bare copper(111), reaction EtI → I* + C2H5* (EtI = iodoethane), supercell area 0.88 nm², p_gas = 10 Pa by transition-state theory on r²SCAN+rVV10 (remark: this method missed its lab check on sticking probabilities; the product can fall back, so it assumes a further step that takes 1 s) -> base-10 logarithm of the per-site net rate in s⁻¹ at 150 °C, assuming no competing reactions 4.3, base-10 logarithm of the per-site net rate in s⁻¹ at 250 °C, assuming no competing reactions 4.2, base-10 logarithm of the per-site net rate in s⁻¹ at 350 °C, assuming no competing reactions 2.6, base-10 logarithm of the per-site net rate in s⁻¹ at 450 °C, assuming no competing reactions 0.6
hexafluorobutadiene adsorbed on hydroxylated monoclinic HfO2(-111), with 2.3 terminal OH and 2.3 bridging OH per nm², coverage 0.76 per nm², intact by r²SCAN+rVV10 (remark: not checked against measurements; a bond of the surface opens) -> binding energy to the surface (negative if bound) -1.16 eV
silicon-I, Zn_{Si}–Zn_{Si}, spin-1/2 defect with charge -1, near-C_2h configuration by DD-PBE0 on HSE06 geometries (remark: probably depends on the cell's size) -> total spin population on the Si atoms 0.89 electrons, total spin population on the Zn atoms 0.11 electrons
Ta-doped 2H-WS2 (P63/mmc) with 4.17% of W sites substituted (7.7×10²⁰ cm⁻³), layered bulk, periodic dopants (q = 0), undoped r2SCAN+rVV10 cell, w/o SOC by LAK on r²SCAN+rVV10 geometries (remark: not checked against measurements) -> Fermi level position below the valence band maximum 0.408 eV, E_CBM − E_F 1.548 eV
cation-codoped polar orthorhombic Hf0.5Zr0.5O2 containing La (12.5% of cation sites) and Ta (12.5% of cation sites), zero stress, single Hf12Zr12La4Ta4O64 SQS cell, homogeneous polarization switching with polar and spacer layers interchanged by r²SCAN+rVV10 (remark: the polar phase is strongly distorted) -> average displacement of the anions with respect to the cations 0.444 Å, effective charge per anion over the polarization reversal path -1.97 e
pair of neutral Fe and Xe atoms in vacuum, lowest electronic state found, head-on collision, vs. center-of-mass energy by scalar-relativistic r²SCAN (remark: not checked against measurements) -> distance of closest approach at 1 eV 2.269 Å, distance of closest approach at 3 eV 2.000 Å, distance of closest approach at 10 eV 1.685 Å, distance of closest approach at 30 eV 1.406 Å, distance of closest approach at 100 eV 1.110 Å, distance of closest approach at 300 eV 0.869 Å
reactant complex of the gas-phase insertion Pt(MeCp)(CH3)3 + SiH2 → Pt(SiH2CH3)(MeCp)(CH3)2, singlet spin state by ωB97X-D3(BJ) -> r(Pt–C) of the scissile bond 2.07 Å, Pt-C MBO (bond broken on reaction) 0.95, Pt-Si bond distance (bond that forms during the reaction) 2.93 Å, Mayer bond order for the platinum–silicon bond established in the course of the reaction 0.27, Si-C bond distance (bond that forms during the reaction) 2.97 Å, Mayer bond order for the silicon–carbon bond established in the course of the reaction 0.06
the gas-phase ion-pair formation e⁻ + SH(NMe2) → SH⁻ + NMe2⁺ + e⁻ by ωB97M-V//ωB97X-D3(BJ) (remark: not checked against measurements; a ground state's spin is unsure; the ion is taken intact, though it has a lower isomer) -> reaction threshold energy from thermochemistry at 0 K 9.09 eV
monoclinic zirconium dioxide (P21/c), Ti_{Zr}, charge -2, spin 1, about C1 symmetry, nucleus: Zr with 7 O at 1.98 to 2.32 Å, 3.93 Å from the atom with the most spin by PBEsol on HSE06 geometries (remark: hardly checked against measurements for such a metal; the isotropic part lacks core polarization) -> Zr-91 spin-dipolar hyperfine constant A_dip (A∥ = A_iso + 2A_dip) 0.61 MHz
a-InGaZnO (In:Ga:Zn = 3:1:2), Ga atom (bonded to 5 O; to 4 O without the defect; 2.99 Å from the defect) at an O vacancy (charge +2; the missing O was bonded to 2 In and 1 Ga; nearest metals In at 2.2 Å, In at 2.5 Å, Ga at 3.0 Å, Ga at 3.1 Å and In at 3.3 Å) by HSE06 on r²SCAN geometries (remark: such values missed their lab check; a learned potential made the glass; includes a lasting rearrangement of the glass) -> ⁷¹Ga C_Q 14.1 MHz
La-substituted wurtzite Al0.67Sc0.33N (8.33% cation-site substitution), (0001) film, ε_xx = ε_yy = +3%, single SQS cell (Al28Sc16La4N48) by DFT (PBEsol) (remark: the same calculation in r2SCAN+rVV10 missed its lab check) -> ion-clamped dielectric constant perpendicular to c 6.02, electronic contribution-only relative permittivity ε_∞,33, 3 ∥ c 6.31
sinoite (disilicon dinitride oxide), Al_{Si}–V_{N}, charge +1, spin 1/2, about C1 symmetry, nucleus: N with 3 Si at 1.69 to 1.75 Å, 3.23 Å from the atom with the most spin by r²SCAN on HSE06 geometries (remark: this charge is never the stable one; not fully relaxed; in a test radical the isotropic part was over 25% off the all-electron value) -> isotropic ¹⁴N hfcc 12.8 MHz, ¹⁴N dipolar HFCC A_dip (A∥ = A_iso + 2A_dip) 4.99 MHz
gas-phase reaction Ti(SiH3)4 → Ti(SiH3)3 + SiH3 by a collision-limit estimate on r²SCAN-D4//PBE0-D3(BJ) (remark: not checked against measurements; a species has a lower, rearranged form) -> log10 of an upper bound on the high-pressure rate constant in s⁻¹ at 200 °C -0.6, log10 of an upper bound on the high-pressure rate constant in s⁻¹ at 300 °C 2.8, log10 of an upper bound on the high-pressure rate constant in s⁻¹ at 400 °C 5.1
Si3N4 (amorphous, with F and NH, rearranged), one impact of a neutral 50 eV Ar atom, incident along the normal, on a line that passes 1.77 Å from H 0.7 Å above the top and 1.30 Å from N at the top, slab at 0 K by DFT (r2SCAN) (remark: not checked against measurements; a longer run might end differently; one trajectory, not a mean; a learned potential made the glass) -> reaction energy for initial slab + free projectile → relaxed slab + outgoing species at rest 6.70 eV
a single Mo adatom on W(110) under 1.5% of biaxial tension by r²SCAN+rVV10 -> shortest interatomic distance to W at the top of the lowest hopping barrier 2.38 Å, adatom height at the transition state of the easiest hop, relative to the clean surface's outermost atom 1.87 Å, Bader charge at the saddle point for the most favorable hop -0.04 e, abs(m_s) of the adatom from Hirshfeld partitioning, saddle point of the lowest-barrier hop 0.00 μ_B
4H-silicon carbide (P63mc), Cr_{i} by DFT (r2SCAN) -> d_min(Cr–C), q = +3 2.04 Å, d_min(Cr–C), q = +2 2.08 Å, d_min(Cr–Si), q = +1 2.12 Å, d_min(Cr–Si), q = 0 2.12 Å